Simulation summary

Crystal; System; Functional; Remark; Result
In-Ga-Zn oxide (amorphous, 2:3:1 metal atomic ratio); "Ga atom (bonded to 4 O; 2.56 Å from the defect) at interstitial H (charge +1; as a hydroxyl; nearest metals Zn at 2.5 Å, Ga at 2.6 Å, In at 2.6 Å, In at 2.7 Å and In at 2.7 Å)"; HSE06 on r2SCAN geometries; "such values missed their lab check; a learned potential made the glass"; quadrupole coupling C_Q of ⁷¹Ga -17.9 MHz
am-Ga2O3; Ga atom (bonded to 4 O at 1.80 to 1.83 Å), defect-free quenched configuration #7; LAK on r2SCAN geometries; "such values missed their lab check; a learned potential made the glass"; quadrupole coupling C_Q of ⁷¹Ga 13.4 MHz
a-Ga-Zn-O (cation ratio Ga:Zn = 5:1); "Ga atom (bonded to 4 O; 3.90 Å from the defect) at an O vacancy holding one H (charge -1; as H on metal; the missing O was bonded to 3 Ga; nearest metals Ga at 1.8 Å, Ga at 1.8 Å, Ga at 2.5 Å, Ga at 3.4 Å and Ga at 3.7 Å)"; HSE06 on r2SCAN geometries; "such values missed their lab check; a learned potential made the glass; metals trap two of the electrons"; quadrupole coupling C_Q of ⁷¹Ga 11.3 MHz
amorphous In-Ga oxide (In:Ga = 2:1); "Ga atom (bonded to 5 O; 3.52 Å from the defect) at an O vacancy (charge 0; the missing O was bonded to 2 In and 2 Ga; nearest metals Ga at 1.6 Å, In at 2.1 Å, Ga at 2.2 Å, In at 2.4 Å and Ga at 3.4 Å)"; DFT (r2SCAN); "such values missed their lab check; a learned potential made the glass; the structure isn't a minimum in HSE06"; "quadrupole coupling C_Q of ⁷¹Ga -15.2 MHz; field-gradient asymmetry η 0.26"
a-In-Ga-O (cation ratio In:Ga = 1:1); "Ga atom (bonded to 4 O; to 5 O without the defect; 2.42 Å from the defect) at an O vacancy holding two H (charge 0; as two H on metals; the missing O was bonded to 3 Ga; nearest metals Ga at 1.6 Å, Ga at 2.1 Å, Ga at 2.4 Å, In at 3.3 Å and Ga at 3.4 Å)"; DFT (r2SCAN); "such values missed their lab check; a learned potential made the glass; includes a lasting rearrangement of the glass"; "quadrupole coupling C_Q of ⁷¹Ga 18.1 MHz; field-gradient asymmetry η 0.72"
amorphous InGaZnO4 generated with a cooling rate of 3 K/ps; "Ga atom (bonded to 4 O; 3.79 Å from the defect) at interstitial H (charge +1; as a hydroxyl; nearest metals Ga at 2.5 Å, In at 2.7 Å, Ga at 2.9 Å, In at 3.1 Å and Zn at 3.1 Å)"; DFT (r2SCAN); "such values missed their lab check; a learned potential made the glass"; "quadrupole coupling C_Q of ⁷¹Ga 17.8 MHz; field-gradient asymmetry η 0.58"
a-In-Ga-O (cation ratio In:Ga = 1:2); "Ga atom (bonded to 5 O; 3.50 Å from the defect) at interstitial H (charge -1; as H on metal; nearest metals Ga at 1.8 Å, In at 2.1 Å, In at 2.4 Å, In at 3.3 Å and Ga at 3.5 Å)"; LAK on r2SCAN geometries; "such values missed their lab check; a learned potential made the glass; usually not the lowest form at this charge; includes a lasting rearrangement of the glass"; quadrupole coupling C_Q of ⁷¹Ga 14.8 MHz
In-Ga-Zn oxide (amorphous, 1:4:1 metal atomic ratio); "Ga atom (bonded to 4 O; 3.75 Å from the defect) at an O vacancy (charge +2; the missing O was bonded to 2 Ga and 1 Zn; nearest metals Ga at 2.3 Å, Zn at 2.4 Å, Ga at 2.6 Å, Ga at 3.5 Å and Ga at 3.6 Å)"; HSE06 on r2SCAN geometries; "such values missed their lab check; a learned potential made the glass"; quadrupole coupling C_Q of ⁷¹Ga 11.8 MHz
a-In-Ga-O (cation ratio In:Ga = 3:1); Ga atom (bonded to 4 O at 1.81 to 1.86 Å) (the 2nd highest in coupling of 3 such), defect-free quenched configuration #7; r2SCAN with semicore states; "such values missed their lab check; a learned potential made the glass"; quadrupole coupling C_Q of ⁷¹Ga -11.2 MHz
a-In-Ga-O (cation ratio In:Ga = 1:5); "Ga atom (bonded to 5 O; 3.71 Å from the defect) at an O vacancy holding two H (charge 0; as two H on metals; the missing O was bonded to 1 In and 2 Ga; nearest metals Ga at 2.0 Å, In at 2.0 Å, Ga at 2.4 Å, Ga at 3.0 Å and Ga at 3.2 Å)"; DFT (r2SCAN); "such values missed their lab check; a learned potential made the glass"; "quadrupole coupling C_Q of ⁷¹Ga -22.7 MHz; field-gradient asymmetry η 0.22"
In-Ga-Zn oxide (amorphous, 1:2:1 metal atomic ratio); "Ga atom (neighbours O at 1.81, 1.83 and 1.86 Å; H at 1.61 Å; nearest metal Ga at 2.82 Å; 1.61 Å from the defect) at an O vacancy holding two H (charge 0; as two H on metals; the missing O was bonded to 2 Ga and 1 Zn; nearest metals Zn at 1.7 Å, Ga at 1.9 Å, Ga at 2.1 Å, Ga at 3.1 Å and Zn at 3.3 Å)"; DFT (r2SCAN); "such values missed their lab check; a learned potential made the glass"; "quadrupole coupling C_Q of ⁷¹Ga -9.7 MHz; field-gradient asymmetry η 0.25"
amorphous Ga-Zn oxide (Ga:Zn = 2:1); "Ga atom (bonded to 4 O; 3.66 Å from the defect) at an O vacancy with two H 3.4 and 5.8 Å away (charge +2; as one H on metal and a hydroxyl; the missing O was bonded to 2 Ga and 1 Zn; the metals nearest to the vacant site are Ga at 1.7 Å, Ga at 2.0 Å, Zn at 2.2 Å, Ga at 3.3 Å and Zn at 3.4 Å)"; DFT (r2SCAN); "such values missed their lab check; a learned potential made the glass; includes a lasting rearrangement of the glass"; "quadrupole coupling C_Q of ⁷¹Ga 20.2 MHz; field-gradient asymmetry η 0.46"
a-Ga-Zn-O (cation ratio Ga:Zn = 1:1); "Ga atom (bonded to 4 O; 2.99 Å from the defect) at interstitial H (charge -1; as H on metal; nearest metals Zn at 1.6 Å, Zn at 1.6 Å, Ga at 2.7 Å, Ga at 3.0 Å and Ga at 3.4 Å)"; DFT (r2SCAN); "such values missed their lab check; a learned potential made the glass; usually not the lowest form at this charge; includes a lasting rearrangement of the glass"; "quadrupole coupling C_Q of ⁷¹Ga 17.2 MHz; field-gradient asymmetry η 0.71"
In-Ga-Zn oxide (amorphous, 3:2:1 metal atomic ratio); Ga atom (bonded to 5 O at 1.87 to 2.17 Å), defect-free quenched configuration #6; LAK on r2SCAN geometries; "such values missed their lab check; a learned potential made the glass; the sign means little, as η is near 1"; quadrupole coupling C_Q of ⁷¹Ga 13.5 MHz
a-Ga-Zn-O (cation ratio Ga:Zn = 1:5); "Ga atom (with a share of the trapped electrons; neighbours O at 1.89, 1.90 and 1.90 Å; nearest metal Zn at 2.42 Å; 1.62 Å from the defect) at an O vacancy (charge 0; the missing O was bonded to 1 Ga and 3 Zn; nearest metals Zn at 1.6 Å, Ga at 1.6 Å, Zn at 2.4 Å, Zn at 2.4 Å and Ga at 3.2 Å)"; HSE06 on r2SCAN geometries; "such values missed their lab check; a learned potential made the glass"; "quadrupole coupling C_Q of ⁷¹Ga -23.9 MHz; field-gradient asymmetry η 0.61"
a-Ga-Zn-O (cation ratio Ga:Zn = 1:2); Ga atom (bonded to 4 O at 1.82 to 1.88 Å), defect-free quenched configuration #5; LAK on r2SCAN geometries; "such values missed their lab check; a learned potential made the glass"; quadrupole coupling C_Q of ⁷¹Ga 13.2 MHz
In-Ga-Zn oxide (amorphous, 1:3:2 metal atomic ratio); "Ga atom (bonded to 4 O; 3.78 Å from the defect) at interstitial H (charge -1; as H on metal; nearest metals Zn at 1.6 Å, Ga at 1.9 Å, Ga at 2.7 Å, Zn at 2.7 Å and Zn at 3.6 Å)"; LAK on r2SCAN geometries; "such values missed their lab check; a learned potential made the glass; usually not the lowest form at this charge"; quadrupole coupling C_Q of ⁷¹Ga 6.6 MHz
In-Ga-Zn oxide (amorphous, 2:1:2 metal atomic ratio); "Ga atom (bonded to 5 O; 2.75 Å from the defect) at an O vacancy with one H 3.2 Å away (charge -1; as H on metal; the missing O was bonded to 1 In, 1 Ga and 2 Zn; the metals nearest to the vacant site are Ga at 1.5 Å, In at 1.9 Å, Zn at 2.2 Å, In at 3.0 Å and In at 3.6 Å)"; LAK on r2SCAN geometries; "such values missed their lab check; a learned potential made the glass; metals trap two of the electrons, and in HSE06 such forms are almost never as stable as charge +1"; quadrupole coupling C_Q of ⁷¹Ga 23.6 MHz
amorphous In-Ga-Zn oxide (In:Ga:Zn = 4:1:1); "Ga atom (bonded to 4 O; 3.67 Å from the defect) at interstitial H (charge -1; as a hydroxyl; nearest metals In at 2.5 Å, In at 2.5 Å, Zn at 2.5 Å, In at 2.8 Å and In at 3.0 Å)"; LAK on r2SCAN geometries; "such values missed their lab check; a learned potential made the glass; metals trap two of the electrons, and in HSE06 such forms are almost never as stable as charge +1; includes a lasting rearrangement of the glass"; quadrupole coupling C_Q of ⁷¹Ga 20.9 MHz